r2SCAN meta-GGA run on NiScO3 (P2_1/c, no. 14), neutral V(O) defect finished: change in total supercell magnetisation on introducing a vacancy = 0.00 Bohr magnetons
r2SCAN meta-GGA run on Ti12Mo4N15 (P4/mmm, no. 123), neutral V(N) defect finished: change in total supercell magnetisation on introducing a vacancy = 0.00 Bohr magnetons
r2SCAN meta-GGA run on K5Ba3Bi4Hf4O24 (P-42m, no. 111), neutral V(O) defect finished: change in total supercell magnetisation on introducing a vacancy = 0.00 Bohr magnetons
r2SCAN meta-GGA run on Ba5AcZn2Ta4O18 (P2/m, no. 10), neutral V(O) defect finished: change in total supercell magnetisation on introducing a vacancy = 1.94 Bohr magnetons
r²SCAN+rVV10 run on Sr2Mg2As2S (R-3m, no. 166), neutral V(S) defect finished: change in total supercell magnetisation on introducing a vacancy = 0.00 Bohr magnetons
r²SCAN+rVV10 run on Na4HgTe2 (P4/mmm, no. 123), neutral V(Te) defect finished: change in total supercell magnetisation on introducing a vacancy = 0.00 Bohr magnetons
r2SCAN meta-GGA run on Y4GaO6(AsO4) (Cc, no. 9), neutral V(O) defect finished: change in total supercell magnetisation on introducing a vacancy = 0.00 Bohr magnetons
r2SCAN meta-GGA run on Li2Al2W3TeO16 (Cmm2, no. 35), neutral V(O) defect finished: change in total supercell magnetisation on introducing a vacancy = 0.00 Bohr magnetons
r2SCAN meta-GGA run on YNi3Al4O12 (Im-3, no. 204), neutral V(O) defect finished: change in total supercell magnetisation on introducing a vacancy = 0.00 Bohr magnetons
r2SCAN meta-GGA run on SrLaCuTiO6 (P2/c, no. 13), neutral V(O) defect finished: change in total supercell magnetisation on introducing a vacancy = 0.00 Bohr magnetons
r2SCAN meta-GGA run on TaNb38O40 (P4, no. 75), neutral V(O) defect finished: change in total supercell magnetisation on introducing a vacancy = 0.00 Bohr magnetons
r2SCAN meta-GGA run on Al18AsN17 (I-42d, no. 122), neutral V(N) defect finished: change in total supercell magnetisation on introducing a vacancy = 1 Bohr magnetons
r2SCAN meta-GGA run on KLa2AlSe5 (I4/mcm), neutral Se vacancy (remark: unsure) finished: change in total supercell magnetisation on introducing a vacancy = 0.00 Bohr magnetons
r2SCAN meta-GGA run on Hf2Zr3Nb3N8 (Im-3m, no. 229), neutral V(N) defect finished: change in total supercell magnetisation on introducing a vacancy = 0.00 Bohr magnetons
r²SCAN+U run on Li2MgMnSc2O6 (Fddd, no. 70), neutral V(O) defect finished: change in total supercell magnetisation on introducing a vacancy = 0.00 Bohr magnetons
r2SCAN meta-GGA run on Hf3Pt4 (R-3, no. 148), neutral V(Hf) defect finished: change in total supercell magnetisation on introducing a vacancy = 0.00 Bohr magnetons
r2SCAN meta-GGA run on Li3Ag4Cd6In7S20 (I-4), neutral Ag vacancy finished: change in total supercell magnetisation on introducing a vacancy = 0.00 Bohr magnetons
r2SCAN meta-GGA run on Zr4TaN5 (I4/mmm, no. 139), neutral V(N) defect finished: change in total supercell magnetisation on introducing a vacancy = 0.00 Bohr magnetons
r2SCAN meta-GGA run on Sc3Co4Al8 (Fm-3m, no. 225), neutral V(Co) defect finished: change in total supercell magnetisation on introducing a vacancy = -1.87 Bohr magnetons
r2SCAN meta-GGA run on WMoO6 (P-1, no. 2), neutral V(O) defect finished: change in total supercell magnetisation on introducing a vacancy = 0.00 Bohr magnetons
r2SCAN meta-GGA run on GeSi (R-3m, no. 166), neutral V(Ge) defect finished: change in total supercell magnetisation on introducing a vacancy = 0.25 Bohr magnetons
r2SCAN meta-GGA run on α-vanadium(V) oxide, neutral v(V) defect finished: change in total supercell magnetisation on introducing a vacancy = 1 Bohr magnetons
r²SCAN+rVV10 run on YInS2 (P6_3/mmc, no. 194), neutral V(S) defect finished: change in total supercell magnetisation on introducing a vacancy = 0.00 Bohr magnetons
r2SCAN meta-GGA run on LiSi6N4 (P1, no. 1), neutral V(N) defect finished: change in total supercell magnetisation on introducing a vacancy = 0.00 Bohr magnetons